With SOGGA11-X, we obtain for CaCr2S4 [P2/m] (spins parallel) a net magnetization of 0.86 μ_B/atom.
Calculations on LiZnBN2 [I-4m2] with PET-OMAD-S (machine-learned potential) yield a formation energy per atom of -0.65 eV atom⁻¹.
Calculations on MgZnPbSnTe4 [P2/m] with r²SCAN yield a formation energy per atom of -0.46 eV atom⁻¹.
With PET-OMat-S (machine-learned potential), we obtain for VCoGe [P6_3mc] a Hill-averaged shear modulus G_H of 47.40 GPa, an aggregate Young's modulus Y (VRH) of 127.5 GPa, a relative total energy (P4/nmm phase taken as zero) of -209.6 meV per atom, a ν_VRH of 0.345, a longitudinal acoustic velocity (polycrystalline average) of 5.076 km/s and an aggregate shear-wave velocity V_S of 2.471 km/s.
Calculations on CdMgSeTe [R3m] with LDA yield a second-order elastic constant C13 of 35.59 GPa, a second-order elastic constant C33 of 74.91 GPa, a second-order elastic constant C44 of 10.83 GPa, a ν_VRH of 0.376, a longitudinal acoustic velocity (polycrystalline average) of 3.749 km/s and an aggregate shear-wave velocity V_S of 1.671 km/s.
With LDA, we obtain for BaHgSi [P63/mmc] (remark: doubtful: it includes the strain energy of another functional's geometry) a formation energy per atom of -0.49 eV atom⁻¹.
With HSE06+BSE, we obtain for GaVO4 [Cmcm] (+1.5% [100] uniaxial strain, lateral dimensions fixed) an E_B of the lowest-lying direct exciton of 1.124 eV, an energy of the lowest optically active exciton of 3.910 eV and a BSE refractive index at 589 nm of 2.152.
With OFR2, we obtain for Pd5Ni2Sb [I4/mmm] a density of states N(E) averaged over approximately E_F ± 0.2 eV of 1.037 states/eV per atom, a spin polarization P close to the Fermi level of -63.72 % and a maximum local spin moment of 0.657 μB.
With vdW-DF, we obtain for TiW3Co8 [P3m1] a net magnetization of 0.01 μ_B/atom.
Calculations on Mn2CrTiS6 [R3] with PBEsol+DMFT (remark: not the ground state) yield a maximum long-time d-shell magnetic moment in the paramagnetic phase of 3.930 μB and an instantaneous d-shell moment (maximum over sites) of 4.054 μB.
With MS-PBEl, we obtain for Mn8Ge [I4/mmm] ((001)-plane biaxial strain: -1.6%) a density of states N(E) averaged over approximately E_F ± 0.2 eV of 1.061 states/eV per atom.
With rVV10, we obtain for beta-tetrathiafulvalene (C6H4S4) (under 1 GPa) a lowest optical phonon frequency at Γ (imaginary shown as negative) of 30.01 1/cm.
With r²SCAN, we obtain for Pd6PtGe4 [P3m1] (remark: doubtful: it includes the strain energy of another functional's geometry) a formation energy per atom of -0.38 eV atom⁻¹.
Calculations on Au2CdSiSe4 [Pmn2_1] with PBEsol yield a strong optical absorption onset E_onset at 10 μm⁻¹ of 1.962 eV, a R(589 nm) of 37.01 %, a RI at 589 nm of 3.970, a 589 nm extinction coefficient of 0.715, a RI at 193 nm of 1.756 and a 193 nm extinction coefficient of 2.008.
Calculations on NiPdSe2 [Pnnm] with MACE-MPA-0 (machine-learned potential) yield a Hill-averaged shear modulus G_H of 9.59 GPa, an aggregate Young's modulus Y (VRH) of 27.82 GPa, a ν_VRH of 0.450, a longitudinal acoustic velocity (polycrystalline average) of 3.710 km/s, an aggregate shear-wave velocity V_S of 1.119 km/s and a Debye temperature from elastic wave velocities of 146.2 K.
With evGW0@r²SCAN, we obtain for In4Ga2P5As [P3m1] (ε_[1-100] = +1.5%, uniaxial) a calculated minimum vertical band gap of 0.908 eV.
Calculations on Hf4CN2 [P1] with HISS yield a calculated bandgap of 0.00 eV.
With WC, we obtain for TaP [Cmcm] a density of states N(E) averaged over approximately E_F ± 0.2 eV of 0.418 states/eV per atom and an average band velocity magnitude at E_F of 5.242 10⁵ m/s.
Calculations on InAl2P2As [P3m1] with WC yield a calculated minimum vertical band gap of 0.831 eV.
With PBEsol, we obtain for Pt2Au3 [I4/mmm] a calculated bandgap of 0.00 eV.
With rev-vdW-DF2, we obtain for Ge2BiSbSe6 [Cm] (remark: doubtful: it includes the strain energy of another functional's geometry) a formation energy per atom of -0.24 eV atom⁻¹.
Calculations on MgLi2SiTe4 [I-42m] with AM05 yield a formation energy per atom of -0.58 eV atom⁻¹.
Calculations on Y4Co2Sn5 [C2/m] ((010)-plane biaxial strain: -1%) with PBEsol yield a density of states N(E) averaged over approximately E_F ± 0.4 eV of 0.647 states/eV per atom, an energy difference ΔE with respect to the unstrained lattice of 2.123 meV per atom and a half-trace of the in-plane stress tensor (compression negative) of -1.582 GPa.
Calculations on Pb2HfSnO6 [P4/mmm] with PBEsol yield a formation energy per atom of -2.05 eV atom⁻¹.